Calculated properties

A germanium-on-tantalum substitution (13-fold site) in Ta₂Se (P4/nmm, #129) (1/16 substitution) was studied in r²SCAN+rVV10+SOC, where its density of states within about 0.4 eV of the Fermi level equals 0.452 states/eV per atom.

Within optPBE-vdW, Y₂PoTe (P4/mmm, #123) is found to have a density of states within about 0.4 eV of the Fermi level of 0.636 states/eV per atom and an energy of mixing from YPo and YTe in the Fm-3m structure of 9.163 meV/atom.

Within DFT-HSE06, Ga₆P₂As₃Sb (010) (Cm, #8) (12.0 Å thick) is found to have a surface energy of 0.60 J/m2.

AgGa₂AsSe₂ (F222, #22) was studied in DFT-PBEsol, where its shear modulus (Hill average) equals 23.65 GPa, its Young's modulus (Hill average) equals 62.99 GPa, its Poisson's ratio (Hill average) equals 0.332, its longitudinal speed of sound in a polycrystal equals 4.106 km/s, its transverse speed of sound in a polycrystal equals 2.060 km/s and its elastic Debye temperature equals 239.0 K.

Sr3Ca3Ga4P8 (C2) was studied in DFT (LDA) (remark: doubtful: it includes the strain energy of another functional's geometry), where its energy of mixing from Sr3Ga2P4 and Ca3Ga2P4 in the C2/c structure equals 7.94 meV/atom.

Within r²SCAN+SOC, a neutral Pt vacancy in Pt2CuZn (R-3m) (36-atom cell, from the pure elements) (remark: doubtful: it includes the strain energy of another functional's geometry) is found to have a formation energy of 1.53 eV.

The (001) surface of Al2GeO5 (Cmcm) (14.2 Å film) was studied in DFT-HSE06, where its calculated band gap equals 5.40 eV.

Within DFT-HSE06, ordered Ba₀.₅Ca₀.₅RuO₄ (R3̄, #148) is found to have a calculated widest gap near the Fermi level of 2.417 eV, a calculated gap between filled and empty levels of 2.417 eV and a largest spin moment on one atom of 0.953 μB.

The (11-20) surface of Ca5ZnPb3 (P63/mcm) (9.4 Å film) was studied in vdW-DF3-opt1 (remark: doubtful: it includes the strain energy of another functional's geometry), where its surface energy equals 0.92 J/m2.

Within DFT-HSE06, the (100) surface of Sc4FeCo3 (I4/mmm) (6.5 Å film) (remark: doubtful: it includes the strain energy of another functional's geometry) is found to have a surface energy of 0.85 J/m2.

SrMg₆AlIn (P4mm, #99) was studied in DFT-r2SCAN, where its transverse speed of sound in a polycrystal equals 2.830 km/s and its elastic Debye temperature equals 320.8 K.

Within DFT (LDA), the (0001) surface plane of indium(I) selenide (In₂Se) (P6₃/mmc, #194) (22.5 Å thick) is found to have a density of states within about 0.2 eV of the Fermi level of 0.264 states/eV per atom.

Within DFT-r2SCAN, TaWMo₂ (010) (Immm, #71) (9.0 Å thick) is found to have a work function of 4.68 eV.

Within DFT-r2SCAN, W₂Si₁₄GeC₁₅ (Cm, #8) is found to have a density of states within about 0.4 eV of the Fermi level of 0.155 states/eV per atom.

Within r²SCAN+SOC, a neutral Ar interstitial in Ba2Sr2Pd (P4/mmm) (30-atom cell) is found to have a density of states within about 0.4 eV of the Fermi level of 0.816 states/eV per atom.

Within DFT (LDA), MgCd₂Se₃ (110) (C2/m, #12) (11.2 Å thick) (remark: doubtful: it includes the strain energy of another functional's geometry) is found to have a surface energy of 0.54 J/m2.